Simulation summary

Crystal; Space group; System; Method; Remark; net spin magnetization integrated over the cell [Bohr magnetons]; Maximum spin magnetic moment on a single atom [Bohr magnetons]
Na₃BiO₄; P2/c; tin atom occupying a bismuth lattice site, 1 in 4; r2SCAN; -; 1; 0.408
In₂AlN₃; P3m1; neutral missing nitrogen atom (site 6 of 6), 36-atom cell; r2SCAN; doubtful: the moment doesn't fit the electron count, so bands are partly filled on this k-mesh; 0.875; 0.044